Within rev-vdW-DF2, the reaction SiH3CH3* → CH3* + SiH3* on Co/Si-terminated CoSi(100) precovered with 1.3 iPr-amd per nm² (1.56 nm² cell, iPr-amd: N,N'-diisopropylacetamidinate) (remark: the barrier may be too high, as the path starts above the reactants' lowest state) is found to have a C-Si distance in the transition state (breaking bond) of 2.82 Å, a magnitude of the transition state's imaginary frequency (rigid slab) of 105 cm-1, a net Bader charge on the adsorbate in the transition state of -0.51 e and a zero-point correction to the forward barrier of -0.05 eV.
the reaction SiH3CH3* → CH3* + SiH3* on Si-terminated MnP-type RhSi(011) (axes b < a < c) precovered with 10.1 F per nm² (in-plane cell area 1.58 nm²) was studied in rev-vdW-DF2 (remark: the layer has a lower arrangement that the search missed; the saddle has no imaginary mode on a rigid slab; the surface itself rearranges; counts from the reactant's rearranged layer; the top may be too high, as its layer is in a higher form than the reactant's; may include a further rebuilding of the surface), where its C-Si distance in the transition state (breaking bond) equals 2.62 Å, its net Bader charge on the adsorbate in the transition state equals -0.08 e and its zero-point correction to the forward barrier equals -0.06 eV.
SiFCH$_3$* dissociating to CH$_3$* + SiF* on Si/Ti-terminated C54 TiSi$_2$(131) in the a < b < c axis convention was studied in rev-vdW-DF2 (remark: a reactant or product has no intact minimum), where its C-Si distance in the transition state (breaking bond) equals 3.97 Å, its magnitude of the transition state's imaginary frequency (rigid slab) equals 48 cm-1 and its net Bader charge on the adsorbate in the transition state equals -0.77 e.
the reaction SiH3CH3* → CH3* + SiH3* on Ru/Si-terminated CsCl-type RuSi(110) precovered with 6.2 CO per nm² (in-plane cell area 0.97 nm²) was studied in rev-vdW-DF2 (remark: the surface itself rearranges), where its C-Si distance in the transition state (breaking bond) equals 2.27 Å, its magnitude of the transition state's imaginary frequency (rigid slab) equals 178 cm-1, its net Bader charge on the adsorbate in the transition state equals -0.09 e and its zero-point correction to the forward barrier equals -0.04 eV.